{"compound": "Co3Fe2Pt", "space_group": "Pmm2", "method": "PBE", "density of states within about 0.4 eV of the Fermi level [states/eV per atom]": 1.117, "spin polarisation near the Fermi level [%]": -45.53, "largest spin moment on one atom [μB]": 2.641}
{"compound": "ThCr2B6", "space_group": "Immm", "system": "F substituting for B (site 2 of 2), 8.33% F", "method": "r²SCAN+rVV10", "density of states within about 0.4 eV of the Fermi level [states/eV per atom]": 0.422}
{"compound": "IrPd₂NiGe₂", "space_group": "No. 11", "method": "rVV10", "remark": "doubtful", "density of states within about 0.4 eV of the Fermi level [states/eV per atom]": 0.395}
{"compound": "ZrHfCN", "space_group": "P4/mmm", "method": "PBEsol", "density of states within about 0.4 eV of the Fermi level [states/eV per atom]": 0.225}
{"compound": "Ge4SiC", "space_group": "P3m1", "system": "neutral Si-on-C antisite, 24-atom cell", "method": "PBE", "density of states within about 0.4 eV of the Fermi level [states/eV per atom]": 0.113}
{"compound": "YB₆", "space_group": "No. 221", "system": "C_B center, 8.33% C substitution", "method": "PBEsol", "density of states within about 0.4 eV of the Fermi level [states/eV per atom]": 0.168}
{"compound": "C15 TiCo2", "space_group": "Fd-3m", "system": "neutral Co-on-Ti antisite, 24-atom cell", "method": "r2SCAN", "density of states within about 0.4 eV of the Fermi level [states/eV per atom]": 1.081, "spin polarisation near the Fermi level [%]": -37.30, "net spin moment of the cell [μB]": 19.47, "largest spin moment on one atom [μB]": 1.790}
{"compound": "Lu₂Pd₂Pb", "space_group": "No. 127", "method": "r2SCAN", "density of states within about 0.4 eV of the Fermi level [states/eV per atom]": 0.471}